Simulation summary

Compound, System, Theory, Remark, Result
gas-phase reaction Ir(acac)(chd) → Ir(chd) + acac, "acac: acetylacetonato, chd: 1,3-cyclohexadiene", a collision-limit estimate on PBE0-D3(BJ), not checked against measurements, log10 of an upper bound on the high-pressure rate constant in s⁻¹ (200 °C) -32.9; log10 of an upper bound on the high-pressure rate constant in s⁻¹ (300 °C) -23.4; log10 of an upper bound on the high-pressure rate constant in s⁻¹ (400 °C) -16.7
the gas-phase reaction [V(OEt)4]2 → 2 V(OEt)4, -, a collision-limit estimate on r2SCAN-D4//PBE0-D3(BJ), not checked against measurements; a ground state's spin is unsure, log10 of an upper bound on the high-pressure rate constant in s⁻¹ (200 °C) 9.9; log10 of an upper bound on the high-pressure rate constant in s⁻¹ (300 °C) 11.9